DFT results

Crystal  System  Method  Remark  log10 of the molecular desorption rate constant in s⁻¹ at 250 °C
monoclinic ZrO2(-111), hydroxylated (4.5 bridging OH per nm²)  MoCl5 adsorbed on a full inhibitor layer of (dimethylamino)trimethylsilane (bound by SiMe3(NMe2) + H* → SiC3H9* + C2H7N; 3.0 per nm²), in-plane cell area 1.33 nm²  transition-state theory on optB88-vdW//r2SCAN+rVV10  not checked against measurements; with estimated vibrations  12.6